Simulation summary

We ran MACE-MPA-0+D3(BJ) (machine-learned potential) on RbCuH2O2 (C2) and found that its lowest optical phonon at the zone centre (negative if imaginary) is -81.63 cm⁻¹. We ran LDA on Nb8C5N (Cmmm) (-0.5% biaxial strain in the (010) plane) and found that its computed band gap is 0.00 eV. We ran HSE on a sheet of SnGeTe2 (+1% biaxial strain in its plane) (remark: doubtful) and found that its ionization potential is 4.20 eV. When HfZrH4 (R-3m) is calculated with r²SCAN, the computed band gap is 0.00 eV. We ran PET-OMat-S (machine-learned potential) on ZrTi$_{7}$N$_{8}$ (C2/m, monoclinic) (+1% biaxial strain in the (001) plane, other dimensions held) and found that its energy relative to the unstrained cell is 3.633 meV/atom and its mean in-plane stress, positive in tension is 5.741 GPa. When La2Si2O7 (P21/m) (+1.5% biaxial strain in the (001) plane) is calculated with r²SCAN (remark: doubtful: two programs disagree under PBEsol), the mean electron effective mass is 0.93 electron masses. We ran SCAN on MoVN$_{2}$ (Pmm2, orthorhombic) (on the lattice of NbVN2) and found that its computed band gap is 0.00 eV. We ran rev-vdW-DF2 on PbGe$_{2}$SnTe$_{5}$ (P3m1, trigonal) and found that its volume is 30.3 Å³ per atom. When a sheet of PtSSe is calculated with GGA-PBEsol, the mean in-plane Young's modulus of the sheet is 73.63 N/m. When ThZn$_{2}$ (P6/mmm, hexagonal) (+2.4% shear strain between [1-100] and [11-20]) is calculated with GGA-PBEsol (remark: doubtful), the mean Fermi velocity is 3.635 10⁵ m/s. We ran r²SCAN on Al$_{2}$NP (Ima2, orthorhombic) and found that its highest zone-centre vibration of the computed cell is 659.3 cm⁻¹ and its energy relative to the R3m order is -31.37 meV/atom. We ran GGA-PBE on A15 vanadium-gallium and found that its density of states within about 0.2 eV of the Fermi level is 1.814 states/eV per atom, its spin polarisation near the Fermi level is -4.55 % and its largest spin moment on one atom is 0.185 μB.